Computed values

## initially bare W(110), after adsorbing 4.7 Br per nm², 0.85 nm² cell
r²SCAN+rVV10 results
remark: from a provisional projection
mean ICOHP of the intact back bonds to W before the modification (surface W bonded to 1 Br of the added atoms): -2.60 eV
mean ICOHP of the intact back bonds to W after the modification (surface W bonded to 1 Br of the added atoms): -2.51 eV